one gold atom on a free-standing graphene sheet with a single carbon vacancy by rev-vdW-DF2 on r²SCAN+rVV10 geometries (remark: the same calculation in r2SCAN+rVV10 missed its lab check) => E<sub>b</sub> at the lowest-energy site, relative to the free atom (positive = bound) 2.56 eV, relative energy of the permeation transition state (reference: isolated atom) 0.06 eV, lowest-energy-site energy with respect to an adatom on the pristine monolayer -2.18 eV, energy change from an adatom on the pristine sheet to the transition state for crossing the sheet 0.43 eV
Sb (single atom) / free-standing pristine 1L 1T-SnS<sub>2</sub> by rev-vdW-DF2 on r²SCAN+rVV10 geometries (remark: the same calculation in r2SCAN+rVV10 missed its lab check; may not be converged) => E<sub>b</sub> at the lowest-energy site, relative to the free atom (positive = bound) 1.44 eV, relative energy of the permeation transition state (reference: isolated atom) 1.47 eV
cubic Rh (space group Fm-3m), C-C pair (interstitial C), supercell, N<sub>sites</sub> = 108 by r²SCAN (remark: not checked against measurements) => E<sub>bind</sub> for the most energetically favourable geometry found (positive if bound) -0.029 eV
single In atom on free-standing monolayer 1H-MoTe<sub>2</sub> with a single Mo vacancy by RPBE on r²SCAN+rVV10 geometries (remark: the same calculation in r2SCAN+rVV10 missed its lab check) => E<sub>b</sub> at the lowest-energy site, relative to the free atom (positive = bound) 2.41 eV, relative energy of the permeation transition state (reference: isolated atom) -1.16 eV, lowest-energy-site energy with respect to an adatom on the pristine monolayer -1.81 eV, energy change from an adatom on the pristine sheet to the transition state for crossing the sheet -0.56 eV
one W atom on free-standing monolayer 1T-TiS2 with one S vacancy in the upper face by r²SCAN+rVV10 (remark: this method missed its lab check) => E<sub>b</sub> at the lowest-energy site, relative to the free atom (positive = bound) 6.24 eV, energy change on moving one W atom from the bulk to its most stable site 2.12 eV, lowest-energy-site energy with respect to an adatom on the pristine monolayer -0.82 eV
Al single atom on freestanding graphene with a V<sub>6</sub> hole (one C6 ring removed) edged by 6 substitutional O atoms by HSE06+rVV10 on r²SCAN+rVV10 geometries (remark: the same calculation in r2SCAN+rVV10 missed its lab check) => E<sub>b</sub> at the lowest-energy site, relative to the free atom (positive = bound) 0.97 eV, lowest-energy-site energy with respect to an adatom on the pristine monolayer 0.17 eV
single Cu atom on free-standing ML h-BN with an B-rich 5-7 tilt grain boundary (B-B bonds, misorientation 21.8°) by rev-vdW-DF2 on r²SCAN+rVV10 geometries (remark: the same calculation in r2SCAN+rVV10 missed its lab check) => E<sub>b</sub> at the lowest-energy site, relative to the free atom (positive = bound) 1.04 eV, relative energy of the permeation transition state (reference: isolated atom) 2.32 eV, lowest-energy-site energy with respect to an adatom on the pristine monolayer -0.69 eV, energy change from an adatom on the pristine sheet to the transition state for crossing the sheet 2.67 eV
one Mo atom on free-standing monolayer 1H-MoTe2 with one Mo vacancy by RPBE on r²SCAN+rVV10 geometries (remark: the same calculation in r2SCAN+rVV10 missed its lab check) => E<sub>b</sub> at the lowest-energy site, relative to the free atom (positive = bound) 9.42 eV, relative energy of the permeation transition state (reference: isolated atom) -2.35 eV, lowest-energy-site energy with respect to an adatom on the pristine monolayer -8.84 eV, energy change from an adatom on the pristine sheet to the transition state for crossing the sheet -1.77 eV